Calculated properties

## yttrium cobalt gold arsenide YCo2Au2As2 in Pm
DFT-r2SCAN results
magnetic moment: 0.33 μB/atom

## low quartz (silica), boron-on-silicon substitution (BSi), 1 out of 9
DFT-r2SCAN results
net spin moment of the cell: 1 μB
largest spin moment on one atom: 0.230 μB

## zinc-blende GaP in F-43m, (110) surface, 21.1 Å film
DFT-PBEsol results
surface energy: 0.89 J/m2
observed: surface energy = 1.9 J/m² (zinc-blende, (110) face)

## titanium cobalt palladium germanide Ti3CoPd2Ge3 in Amm2, (110)-oriented surface, 3.5 Å thick film
DFT-r2SCAN results
remark: doubtful: it includes the strain energy of another functional's geometry
surface energy: 1.88 J/m2

## In2C3N6 in R-3c
DFT-PBEsol results
formation energy: 0.02 eV/atom

## Sn2GeSeTe2 in P3m1
DFT-PBEsol results
electron effective mass: 0.36 m_e

## In6TeSe3S2, bismuth-on-sulfur substitution (BiS) in a sheet, 1 out of 6
PBE+D4 results
remark: doubtful: the moment doesn't fit the electron count, so bands are partly filled on this k-mesh
net spin moment of the cell: 0.552 μB
largest spin moment on one atom: 0.185 μB

## barium magnesium silicide BaMg4Si3 in P4/mmm, neutral hydrogen at an interstitial site (H_{i}), 32-site supercell
DFT-PBEsol results
largest shift of a host atom: 0.087 Å

## calcium magnesium fluoride CaMg3F8 in Pm-3m
DFT-PBE results
highest zone-centre vibration of the computed cell: 464.8 cm⁻¹

## Hf3TiS4Se4 in P3m1, neutral selenium vacancy (VSe) (site 3 of 4), 48-site supercell
DFT-r2SCAN results
theoretical gap between filled and empty levels: 0.000 eV

## TeO2 in P43212, F substituting for O, 1 in 16
DFT-PBE results
net spin moment of the cell: 1 μB

## TaWMoP3 in Cm
vdW-DF-C09 results
density of states within about 0.4 eV of the Fermi level: 0.439 states/eV per atom

## Ga4Se3S in P3m1, neutral Ga vacancy (site 1 of 4), 32-atom cell, from the pure elements
PBE+D3(BJ) results
formation energy: 2.72 eV

## In4AsSb3 in Amm2
DFT-r2SCAN results
lattice constant a: 4.557 Å
lattice constant b: 9.124 Å
lattice constant c: 12.90 Å
density: 5.568 g/cm³
mean distance to the nearest neighbour: 2.748 Å
mean distance from As to its 4 nearest neighbours: 2.708 Å

## CuAl3 in Pm-3m, (111) surface, 4.5 Å film
DFT-r2SCAN results
remark: doubtful
density of states within about 0.2 eV of the Fermi level: 0.655 states/eV per atom

## CdO (cadmium oxide) in Fm-3m
DFT-PBEsol results
remark: doubtful: it includes the strain energy of another functional's geometry
formation energy: -1.07 eV/atom
observed: formation enthalpy = -258.4 kJ/mol, or -1.339 eV/atom (cubic, 298 K)